Computed values

Crystal & Symmetry & System & Functional & Remark & Surface formation energy [J m⁻²] & measured \\
\hline
Ta5NbN6 & P-62m & (10-10) surface, 13.5 Å film & LDA & doubtful: it includes the strain energy of another functional's geometry & 3.86 & - \\
(11-20) Li$_{3}$As surface & P6/mmm, no. 191 & 6.8 Å thick film & PBE+D3(BJ) & - & 0.81 & - \\
(001) fcc Cu surface & - & 7.1 Å thick film & PBEsol & - & 1.80 & Cu (fcc, Fm-3m): mean surface energy 1.7 J/m² \\
(100) GaSb surface & I-4m2, no. 119 & 5.4 Å thick film & PBEsol & doubtful & 0.29 & - \\
(010) Ag$_{2}$Se surface & Cmcm, no. 63 & 3.9 Å thick film & PBEsol & - & 0.18 & - \\
(0001) ilmenite-type MgSnO$_{3}$ surface & - & 18.8 Å thick film & PBE & doubtful: it includes the strain energy of another functional's geometry & 0.88 & - \\
(010) HfZr$_{2}$CN$_{2}$ surface & Imm2, no. 44 & 9.1 Å thick film & PBE & doubtful: it includes the strain energy of another functional's geometry & 1.49 & - \\
(11-20) MoRu surface & P-6m2, no. 187 & 5.5 Å thick film & BLYP & doubtful: it includes the strain energy of another functional's geometry & 2.08 & - \\
(100) PtPdGeSi surface & Pmn2$_{1}$, no. 31 & 7.1 Å thick film & PW91 & doubtful: it includes the strain energy of another functional's geometry & 1.24 & - \\
(001) MnP-type PdSi surface & - & 15.4 Å thick film & PET-MAD-S 1.6 (machine-learned potential) & - & 1.61 & - \\
MnRhP4 & P2/m & (110) surface, 9.7 Å film & CHGNet 0.3.0 (machine-learned potential) & - & 0.43 & - \\
(110) Sc$_{4}$InN$_{5}$ surface & I4/mmm, no. 139 & 9.0 Å thick film & PBEsol & - & 1.20 & - \\